Calculated properties

At the r²SCAN+rVV10 level, 1L-tungsten ditelluride/1L-PtSTe shows a binding energy of 15.7 meV/Å², a spacing of 3.90 Å and an interface dipole of -0.0244 eV.
At the r²SCAN+rVV10 with HSE06 band edges level, an alumina (01-12) (R-3c)/indium borate (10-11) (R-3c) junction shows a valence offset (film less substrate) of -0.248 eV and a conduction offset (film less substrate) of 3.19 eV.
At the r²SCAN+rVV10 level, TiAlN₂ (001) (P4/mmm) [rock salt (100)] on vanadium (100) (Im-3m) shows a work of separation of 5.33 J/m², a shortest distance across of 2.06 Å and a contact potential of -2.15 eV.
According to a dielectric-dependent hybrid + spin-orbit coupling, the silver antimonate/sodium antimonate heterojunction, strained to SrTiO₃ (001) has a hole barrier from the first layer into the second of 1.40 eV, a computed first layer's gap of 0.999 eV and a computed second layer's gap of 3.31 eV.
According to r²SCAN+rVV10 with HSE06 band edges, Pmn21 Cu3PSe4(010) on Pmn21 Cu2ZnSiS4(010) has a valence offset (film less substrate) of 0.775 eV and a conduction offset (film less substrate) of -0.853 eV.
According to r²SCAN+rVV10, rhombohedral Cr₃N₂ (space group R-3c) has a density of 6.36 g/cm³, an energy above competing phases of 233 meV/atom, a cohesive energy of 4.68 eV/atom and a states at Fermi level of 0.53 per eV per atom.
At the r²SCAN+rVV10 level, P63/mmc Nb2GaC(0001) on R-3c Al2O3(0001) (remark: this method failed a lab check: work of separation) shows a work of separation of 1.61 J/m².
According to r²SCAN+rVV10 with HSE06 band edges, lutetium monosulfide (100) (Fm-3m)/zinc metastannate (11-20) (R3c) (remark: this method failed a lab check: a barrier's change between two metals on one substrate) has an electron barrier of -0.277 eV and a hole barrier of 3.42 eV.
At the r²SCAN+rVV10 with HSE06 band edges level, indium (110) (I4/mmm)/calcium oxide (100) (Fm-3m) (remark: this method failed a lab check: a barrier's change between two metals on one substrate) shows an electron barrier of 2.04 eV and a hole barrier of 3.27 eV.
According to HSE06 + spin-orbit coupling, the InₓGa₁₋ₓN (x = 0.25)/AlₓGa₁₋ₓN (x = 0.9375) heterojunction, strained to GaN (0001) (remark: this method failed a lab check: barrier for holes) has a hole barrier from the first layer into the second of 0.745 eV.
According to r²SCAN+rVV10, lanthanum tantalate (100) (P2₁/c) on strontium hafnate (001) (Pnma) has a work of separation of 1.75 J/m², a shortest distance across of 2.23 Å and an interface dipole of -1.18 eV.
According to G0W0 from r²SCAN (with r²SCAN's spin-orbit coupling added), cubic CsMgNbO₄ (space group F-43m) has a computed least direct gap by G0W0 with spin-orbit coupling of 6.65 eV and a computed excess of the least direct gap over the band gap by G0W0 with spin-orbit coupling of 0.00 eV.
At the r²SCAN+rVV10 with HSE06 band edges level, a silica (001) (I-42d)/rubidium calcium fluoride (100) (Pm-3m) junction shows a valence offset (film less substrate) of -0.186 eV and a conduction offset (film less substrate) of -1.08 eV.
At the a dielectric-dependent hybrid + spin-orbit coupling level, the BiLuO₃/calcium stannate heterojunction, strained to LaScO₃ (001) (remark: this method failed a lab check: barrier for electrons) shows an electron barrier from the first layer into the second of -0.810 eV.
According to r²SCAN+rVV10, calcium fluoride (110) (Fm-3m) on strontium titanate (100) (Pm-3m), lattice match 4 has a work of separation of 0.994 J/m², a shortest distance across of 2.03 Å and an interface dipole of -1.34 eV.
According to r²SCAN+rVV10, titanium (0001)/anti-rutile-type dititanium nitride (110) has a work of separation of 4.40 J/m², a work of adhesion (at most twice the metal's surface energy) of 4.40 J/m², a contact angle of 33.8 degrees and a spacing of 1.52 Å.
At the DFT (r2SCAN) level, a (11-21)-oriented surface of hexagonal BNiTa (space group P-62m) (spin-paired calculation) shows a surface energy of 2.98 J/m².
According to DFT (PBEsol), hexagonal BeGe₂Hf₃Sc₃ (space group P-62m) has an energy of formation of -0.43 eV per atom.
At the r²SCAN+rVV10 level, PdCoO₂ (0001) (R-3m) on dititanium oxide (10-10) (P-3m1), lattice match 2 shows a work of separation of 6.60 J/m², a shortest distance across of 2.08 Å and a contact potential of 4.13 eV.
At the DFT (r2SCAN) level, the amorphous aluminum phosphate/4H-SiC interface (remark: a learned potential made the glass) shows an insulator density of 2.14 g/cm³ and an insulator's optical permittivity of 2.07.
At the r²SCAN+rVV10 level, gallium arsenide (110) (F-43m) on silicon (110) (Fd-3m) shows a work of separation of 2.58 J/m², a shortest distance across of 2.36 Å and an interface dipole of -0.260 eV.
According to DFT (r2SCAN), trigonal BeCuLaS₇Si₂ (space group P3₁) has a volume of 20.7 Å³ per atom.
According to r²SCAN+rVV10 with HSE06 band edges, nickel disilicide (110) (Fm-3m)/aluminum antimonide (110) (F-43m) (remark: this method failed a lab check: a barrier's change between two metals on one substrate) has an electron barrier of 0.999 eV and a hole barrier of 0.555 eV.
According to r²SCAN+rVV10, CuRhO₂ (01-12) (R-3m) on silicon carbide (100) (F-43m) has a shortest distance across of 1.68 Å.